BaAl2SnO6 [R32] by MACE-MPA-0 (machine-learned potential) → softest optical mode frequency at q = 0 (negative if unstable) -209.9 cm-1
SrCuF3 [P2/m] by PET-MAD-S 1.6 (machine-learned potential) (remark: doubtful: it relaxed to a cell whose proportions differ from the given one's by over 8%) → softest optical mode frequency at q = 0 (negative if unstable) -43.58 cm-1
CsCl-type ruthenium monoaluminide, -2.4% equibiaxial strain in (001) by MACE-MPA-0 (machine-learned potential) → softest optical mode frequency at q = 0 (negative if unstable) 304.7 cm-1
InAl2BSb4 [R3m, #160] by DFT (LDA) → softest optical mode frequency at q = 0 (negative if unstable) 31.85 cm-1